{"formula": "Ga3PSb2", "sg": "No. 156", "xc": "LDA", "density of states within about 0.4 eV of the Fermi level [states/eV per atom]": 0.060}
{"formula": "RbNiCl3", "sg": "P63/mmc", "case": "Cu substituting for Ni, 1 in 6", "xc": "revPBE", "net spin moment of the cell [μB]": 9, "largest spin moment on one atom [μB]": 1.433}